DFT results

1. rhombohedral Sn₂CGe in R3m, (112̄0)-oriented surface, 3.9 Å thick film: DFT-PBEsol electron affinity 4.08 eV
2. monoclinic Zn₃CdMg₂O₆ in Cm: r2SCAN+D3(BJ)-ATM (remark: doubtful) directional harmonic mean hole mass ⟨1/m_h*⟩⁻¹ 0.724 m₀
3. rhombohedral GaScO₃ in R3c: mBJ calculated max. energy gap near E_F 5.532 eV, calculated energy gap between occupied and unoccupied states 5.532 eV
4. GeSe2, (110) film, about 7 Å thick: hybrid DFT (HSE06) (remark: doubtful: this k-mesh is coarse for a metal) work function φ 4.93 eV
5. cubic AlAgCs₂Cl₆ in Fm3̄m, neutral Va_Cs defect, 40-atom cell, chemical potentials of the pure elements: PET-OMat-S (machine-learned potential) ΔE_f 4.36 eV
6. Sn2GeSiO8 in Pmmm, neutral O vacancy (next to 1 Si), 24-atom cell: HSE06@PBE calculated max. energy gap near E_F 2.496 eV, calculated energy gap between occupied and unoccupied states 2.496 eV
7. beta-gallium monosulfide in P6₃/mmc, nanosheet, 2-layer-thick film: PBE+D3 (remark: doubtful) electron band mass 0.21 m₀
8. orthorhombic NiPtCoFe in Pmmm, Pd_Ni defect, 25% Pd substitution: DFT-PBEsol N(E) within ~0.4 eV of E_F 0.829 states/eV per atom, DOS spin polarization near E_F -43.16 %, M_tot per cell 22.14 Bohr magnetons, largest on-site spin moment 2.879 Bohr magnetons